When CuNbO3 (P21/c) is calculated with DFT (r2SCAN), the mean electron effective mass is 1.20 m_e. When La2MgAu3Sn4 (P-4m2, tetragonal) is calculated with DFT (r2SCAN), the plasma frequency is 3.71 eV, the rms Fermi velocity is 6.58 ×10⁵ m/s, the resistivity times mean free path is 26.0 ×10⁻¹⁶ Ω m², the lowest plasma frequency is 1.73 eV, the highest plasma frequency is 4.38 eV and the resistivity times mean free path along best axis is 19.1 ×10⁻¹⁶ Ω m². We ran r2SCAN+U on RbFePaO5 (C2/c, monoclinic) and found that its energy above hull is 162 meV/atom, its density is 5.46 g/cm³ and its formation energy with spin-orbit coupling is -2.541 eV/atom. When Fe4Ni15As (P4/mmm, tetragonal) is calculated with DFT (r2SCAN), the net magnetic moment is 1.13 μB/atom. We ran DFT (r2SCAN) on Np2ClF5 (Immm, orthorhombic) and found that its sizes of spin moments (with spin-orbit coupling, Np) is 3.24 μB. We ran DFT (r2SCAN) on ScWMo (Imma, orthorhombic) and found that its volume is 18.2 Å³/atom. When Ca2Pt3CuSi4 (P-4m2, tetragonal) is calculated with DFT (r2SCAN), the nearest neighbours (Pt–Si) is 2.42 Å, the nearest neighbours (Cu–Si) is 2.44 Å and the nearest neighbours (Ca–Si) is 3.17 Å. When Pd8As2Te (C2/m, monoclinic) is calculated with hybrid DFT (HSE06), the calculated band gap with spin-orbit coupling is 0.00 eV. When BaAl2Se4 (I4/m, tetragonal) is calculated with r2SCAN+rVV10 shifted to the HSE06 gap, the onset of direct absorption at 1 per μm is 3.66 eV, the calculated onset above band gap is 0.11 eV, the onset of direct absorption at 10 per μm is 4.43 eV, the direct absorption at 589 nm is 0.00 per μm and the efficiency of an ideal solar cell 0.5 μm thick by direct absorption is 0.6 %. When Bi3MgZn2O8 (P-1, triclinic) is calculated with DFT (r2SCAN), the quadrupole coupling size (Zn) is 21.9 MHz and the highest NQR line (Zn) is 6.09 MHz. When CsKPo2 (P-6m2) is calculated with r2SCAN+rVV10, the energy above hull is 63 meV/atom, the cohesive energy is 2.51 eV/atom, the density is 4.81 g/cm³ and the formation energy with spin-orbit coupling is -0.804 eV/atom. When Zr3IrAl3Si2 (P-62m, hexagonal) is calculated with DFT (r2SCAN), the states at the Fermi level is 0.55 per eV per atom. We ran r2SCAN+rVV10 on La2PI2 (P-3m1) and found that its states at Fermi level with spin-orbit coupling is 0.35 per eV per atom. When Rb3LiNp2Se6 (C2/m, monoclinic) is calculated with r2SCAN+rVV10, the nearest neighbours (Np–Se) is 2.84 Å, the nearest neighbours (Li–Se) is 2.93 Å and the nearest neighbours (Rb–Se) is 3.37 Å. We ran DFT (r2SCAN) on CsCl-type HfPd and found that its plasma frequency is 6.52 eV, its rms Fermi velocity is 6.00 ×10⁵ m/s and its resistivity times mean free path is 7.04 ×10⁻¹⁶ Ω m². We ran DFT (r2SCAN) on Pd2CuSn (P4/mmm, tetragonal) and found that its unscreened plasma energy of free electrons is 6.47 eV, its least unscreened plasma energy over polarisations is 5.67 eV, its lowest plasmon is 14.72 eV, its plasmonic quality −ε1/ε2 at 633 nm is 0.36, its sunlight absorbed by an opaque piece is 36 % and its daylight through a 10 nm film is 28 %. We ran DFT (r2SCAN) on Sc2AgZn3 (Fmmm, orthorhombic) and found that its field gradient Vzz (Ag) is 13.5 ×10²¹ V/m² and its field gradient's asymmetry (Ag) is 0.02. We ran DFT (r2SCAN) on Ti8Nb (I4/mmm, tetragonal) and found that its states at the Fermi level per eV per atom of its element (Ti 3d) is 1.33 and its states at the Fermi level per eV per atom of its element (Nb 4d) is 1.03. We ran DFT (r2SCAN) on Dy3SbO3 (C2/m, monoclinic) (remark: 4f levels left out) and found that its energy above hull is 34 meV/atom, its density is 8.47 g/cm³ and its formation energy with spin-orbit coupling is -3.146 eV/atom. We ran DFT (r2SCAN) on La6RuIr2Pt (R3, rhombohedral) and found that its interband ε2 (3 eV) is 15 and its interband ε2 (5 eV) is 7.8. We ran r2SCAN+U on SrTi11O20 (P-1, triclinic) and found that its elastic constant (C45) is -0.8 GPa, its elastic constant (C46) is 3.1 GPa and its elastic constant (C56) is 3.9 GPa. When SrAu2P4 (Fddd, orthorhombic) is calculated with DFT (r2SCAN), the electron density of states mass is 0.63 m_e, the effective density of conduction states at 300 K is 1.3e+19 per cm³, the distance to the next conduction band is 0.68 eV, the hole mass is 0.29 m_e, the hole density of states mass is 1.7 m_e and the effective density of valence states at 300 K is 5.4e+19 per cm³. We ran DFT (r2SCAN) on Na5InS4 (P21/m) and found that its mean electron effective mass is 0.32 m_e. When KIn(SO4)2 (C2/m, monoclinic) is calculated with DFT (r2SCAN), the electron density of states mass is 0.81 m_e, the effective density of conduction states at 300 K is 1.8e+19 per cm³, the distance to the next conduction band is 2.67 eV, the hole mass is 3.9 m_e, the hole density of states mass is 4.4 m_e and the effective density of valence states at 300 K is 2.3e+20 per cm³.